Computed values

According to r2SCAN+rVV10, the band of the antisymmetric Si-N stretch of NH bonded to two Si (mixed with the Si-O stretch of OH bonded to Si; bend of OH bonded to Si; 11 modes per cell) on β-Si$_3$N$_4$(0001) (OH: 6.0 nm⁻², NH: 6.0 nm⁻²) (lateral cell size 1.5 nm²) (remark: such values missed their lab check in r2SCAN+rVV10) has an intensity-weighted average harmonic wavenumber of 943 cm-1 and a harmonic frequency ω of the deuterated analog (D for H) of 729 cm-1. According to PBEsol (partly with r2SCAN force constants) + T-matrix, In on Ge's site in diamond-cubic Ge (space group Fd-3m) (charge -1) (remark: not checked against measurements; the host's gap nearly or wholly closes in this functional) has a lowest resonance frequency of phonon scattering from scattering phase shifts, sharp and broad resonances alike of 1.7 THz. At the rev-vdW-DF2//r2SCAN+rVV10 level, InMe3 adsorbed on α-cristobalite SiO2(101) with 4.9 NH2 per nm² (coverage 0.61 per nm², intact) (remark: not checked against measurements; the surface is metastable, as it has a lower form) shows an adsorption energy E$_{ads}$ (negative = exothermic) of -0.97 eV. At the binary-encounter-Bethe (BEB) theory on G0W0 levels//ωB97X-D3(BJ) level, gaseous GaCl2(OMe) (name: dichloro(methoxo)gallium) (remark: not checked against measurements) shows an electron kinetic energy at the ionisation cross-section peak (E$_{peak}$) of 78 eV. According to DD-r2SCAN, magnesium replacing indium paired with zirconium replacing indium (Mg$_\text{In}$–Zr$_\text{In}$) in bixbyite In$_2$O$_3$ (space group No. 206) (most stable geometry for each charge state) (remark: not checked against measurements) has a defect relaxation volume for q = 0 of -4.8 Å³, a lowest (most negative or least positive) strain derivative of the formation energy among defect orientations, (001) biaxial tension, q = 0 of 49 meV/%, a maximum dE_f/dε over defect orientations for biaxial tensile strain in the (001) plane, charge state 0 of 61 meV/%, a strain derivative of the defect formation energy for uniaxial stress along [110] (tensile strain positive), charge state 0, minimum over defect orientations of 11 meV/% and a strain derivative of the defect formation energy for uniaxial stress along [110] (tensile strain positive), charge state 0, maximum over defect orientations of 25 meV/%. According to LAK on r2SCAN geometries, bulk AlSb (F-43m) in which Sn substitutes for 6.25% of the Al (N_Sn = 1.1×10²¹ cm⁻³) (neutral dopant repeated periodically, cell clamped at the dopant-free r2SCAN+rVV10 lattice, SO coupling ignored) (remark: not checked against measurements; its carriers are neither clearly free nor bound; the conduction band edge is ill-defined) has a shift due to doping of the lowest-lying minority-spin state of the split conduction band minimum (CBM) of -0.181 eV, a spectral weight w of the lowest-lying sublevel of the minority-spin conduction-band edge of 56 %, a doping-induced conduction-band-edge shift ΔE$_c$ for the second-lowest split component (minority spin) of 0.098 eV and a host CBM character of the second-lowest CBM-derived minority-spin level of 42 %. According to r2SCAN with HSE06 band edges, Re on Ta's site in ferroelectric LiTaO3 (space group R3c) (remark: spin-orbit coupling matters here, and is left out; less sure for a partly filled d or f shell; a charge may not be stable; the host's gap is unsure) has an E(1+/0) - E$_{VBM}$ of 3.15 eV, an E$_{CBM}$ - E(1+/0) of 2.28 eV, an E(0/1-) - E$_{VBM}$ of 3.38 eV and an E$_{CBM}$ - E(0/1-) of 2.06 eV. According to optB88-vdW on rev-vdW-DF2 geometries, an ordered monolayer of the amine C12H27N (R-NH2 → RNH2*, R = dodecyl) on bare (111)-oriented platinum surface (packing density 5 molecules/nm², 1 per supercell) (remark: this kind of calculation missed its lab check; such changes were mostly too negative; noisy by about 0.05 eV) has a work function change upon coating of -3.67 eV.